{"compound": "Mn2Fe2Ni", "space_group": "I4mm", "system": "under uniaxial strain of -0.5% in the [001] direction", "method": "MEAM (force field)", "lowest optical phonon frequency at Γ (imaginary shown as negative) [cm^-1]": 94.89}
{"compound": "ordered Mg0.5Zn0.5GeP2", "space_group": "I-4", "method": "PET-OMat-S (machine-learned potential)", "lowest optical phonon frequency at Γ (imaginary shown as negative) [cm^-1]": 97.33}
{"compound": "GeSi2", "space_group": "P3m1", "method": "DFT (r2SCAN)", "lowest optical phonon frequency at Γ (imaginary shown as negative) [cm^-1]": 54.94}
{"compound": "Sn2AsSe", "space_group": "R-3m", "system": "on the lattice of Sn2AsTe", "method": "hybrid DFT (HSE06)", "lowest optical phonon frequency at Γ (imaginary shown as negative) [cm^-1]": -85.26}
{"compound": "BeZn3Te4", "space_group": "P-4m2", "system": "+1.2% (100) biaxial strain", "method": "DFT (r2SCAN)", "lowest optical phonon frequency at Γ (imaginary shown as negative) [cm^-1]": 51.60, "mean clamped-ion dielectric constant": 7.599, "mean long-wavelength refractive index": 2.757}
{"compound": "ordered Mg0.4Zn0.6S0.8Te0.2", "space_group": "R3m", "system": "+0.75% (0001) biaxial strain", "method": "SevenNet-0 (machine-learned potential)", "lowest optical phonon frequency at Γ (imaginary shown as negative) [cm^-1]": 22.66}
{"compound": "Si3C", "space_group": "C2/m", "method": "PET-MAD-S 1.6 (machine-learned potential)", "lowest optical phonon frequency at Γ (imaginary shown as negative) [cm^-1]": 101.7}
{"compound": "MgCd3Se4", "space_group": "P3m1", "method": "DFT (r2SCAN)", "lowest optical phonon frequency at Γ (imaginary shown as negative) [cm^-1]": 29.11, "average lattice thermal conductivity at 300 K [W/mK]": 6.227, "phonon thermal conductivity perpendicular to the c-axis at 300 K [W/mK]": 6.868, "lattice thermal conductivity κ_L along c at 300 K [W/mK]": 4.945, "average κ_L at 300 K (isotopically pure) [W/mK]": 6.396}
{"compound": "EuSc2O4I", "space_group": "P4/mmm", "method": "DFT (r2SCAN)", "lowest optical phonon frequency at Γ (imaginary shown as negative) [cm^-1]": -45.25}
{"compound": "Rb2CdF4", "space_group": "I4/mmm", "system": "+0.8% biaxial strain in the (001) plane", "method": "r²SCAN+D3(BJ)-ATM", "lowest optical phonon frequency at Γ (imaginary shown as negative) [cm^-1]": 57.23, "mean clamped-ion dielectric constant": 2.155, "mean long-wavelength refractive index": 1.468, "refractive index difference n_e − n_o": -0.001}
{"compound": "Sr4Sc4In3Ga", "space_group": "I4mm", "method": "hybrid DFT (HSE06)", "lowest optical phonon frequency at Γ (imaginary shown as negative) [cm^-1]": 62.17}
{"compound": "SrCuGe3", "space_group": "I4mm", "method": "MACE-MPA-0 (machine-learned potential)", "lowest optical phonon frequency at Γ (imaginary shown as negative) [cm^-1]": 73.34}
{"compound": "NaYOsH6", "space_group": "F-43m", "method": "hybrid DFT (HSE06)", "lowest optical phonon frequency at Γ (imaginary shown as negative) [cm^-1]": 154.6}
{"compound": "Ag2CdGeSe3Te", "space_group": "Cm", "system": "+1.6% biaxial strain in (010), no Poisson relaxation", "method": "PET-OMat-S (machine-learned potential)", "lowest optical phonon frequency at Γ (imaginary shown as negative) [cm^-1]": 29.45}
{"compound": "GdSF", "space_group": "P4/nmm", "method": "DFT-PBEsol", "lowest optical phonon frequency at Γ (imaginary shown as negative) [cm^-1]": 85.35}
{"compound": "Pd3In", "space_group": "Pm-3m", "system": "+1.5% biaxial strain in (111), no Poisson relaxation", "method": "DFT-PBEsol", "lowest optical phonon frequency at Γ (imaginary shown as negative) [cm^-1]": 115.0}